Task: estimate the r²SCAN result for monoclinic ordered Cs0.75Rb0.25O (C2).
Answer: calculated density 4.509 g/cm^3, average nearest-neighbor distance 2.205 Å, length of lattice vector a 7.451 Å, b lattice parameter 7.619 Å, c-axis length 7.120 Å and conventional-cell β 92.70 deg

Q: What does LDA give for tetragonal AuZr2Y (P4mm)?
A: The mean atomic volume is 21.8 Å³/atom.

Task: estimate the HISS result for trigonal Hf5S3Se5Te2 (P3m1) (+4.5% (0001) biaxial strain).
Answer: calculated electronic band gap 0.86 eV

Task: estimate the r²SCAN result for trigonal WInAlO6 (P312) (+2% biaxial strain in (10-10), no Poisson relaxation).
Answer: energy relative to the unstrained structure 13.88 meV per atom and average in-plane stress (tensile positive) 10.13 GPa

Q: What does PBEsol give for Rb2SrOsO6 (Fm-3m)?
A: The minimum optical phonon frequency ω_min at the Γ point (imaginary modes negative) is 68.20 cm⁻¹.

Q: What does rSCAN give for tetragonal NiZnNbTa (P4mm)?
A: The mean atomic volume is 15.0 Å³/atom.

Q: What does HSE06 give for tetragonal Zr3Mg (I4/mmm) (-0.75% (001) biaxial strain) (remark: without LO-TO splitting)?
A: The highest-frequency Γ mode without LO–TO splitting is 269 cm⁻¹.

Task: estimate the r²SCAN result for tetragonal ZnIrBa2N (P4/mmm).
Answer: minimum optical phonon frequency ω_min at the Γ point (imaginary modes negative) 33.35 cm⁻¹

Q: What does PBEsol give for orthorhombic AlScMgS4 (Imma)?
A: The mean atomic volume is 19.7 Å³/atom.

Task: estimate the GW (G₀W₀@HSE06) result for hexagonal ZnSnS2 (P63mc).
Answer: calculated electronic band gap 1.31 eV

Q: What does HISS give for trigonal CV2 (P-3m1) (uniaxial strain ∥ [11-20]: +1.2%) (remark: doubtful: the cells may differ in a second way, such as a distortion that only some of them made, so their differences needn't come from the stated change)?
A: The D(E) averaged from about 0.2 eV below to about 0.2 eV above EF is 0.237 states/eV per atom, the ⟨vF⟩ is 5.549 10⁵ m/s, the energy relative to the unstrained structure is -8.741 meV per atom and the uniaxial tensile stress (negative in compression) is -3.952 GPa.

Q: What does r²SCAN give for tetragonal Sn2La4Ca2CN (I4/mmm)?
A: The D(E) averaged from about 0.2 eV below to about 0.2 eV above EF is 0.314 states/eV per atom.

Q: What does HSE06 give for monoclinic ZrBaAsPO8 (Cm)?
A: The calculated minimum direct band gap is 5.974 eV.

Q: What does WC give for chalcopyrite zinc silicon arsenide (remark: doubtful: it includes the strain energy of another functional's geometry)?
A: The formation energy is -0.17 eV per atom.
Measurements on ZnSiAs2 (I-42d) find a formation enthalpy of -92.9 kJ/mol.

Task: estimate the PET-OMAD-S+D3(BJ) (machine-learned potential) result for trigonal Zn2NaKP2 (P-3m1).
Answer: C44 22.52 GPa, Poisson's ratio νH in the Hill approximation 0.208, isotropic aggregate VP 4.857 km s⁻¹, isotropic aggregate VS 2.947 km s⁻¹ and Debye temperature from elastic constants 355.6 K

Task: estimate the vdW-DF2 result for tetragonal TiZrGe (I4/mmm).
Answer: mean atomic volume 19.2 Å³/atom